Calculated properties

formula; case; method; outward normal displacement of P at t = 109.46 fs [angstrom]
bare InP(110); recoil ejection of P from the surface, kick 25° from the outward normal at a random open azimuth to the P atom, which has 3 P-In bonds to the surface and lies 0.01 Å below the highest atom, 1.47 nm² cell at 0 K, one trajectory after a recoil of 7.278 eV; r2SCAN molecular dynamics; 3.51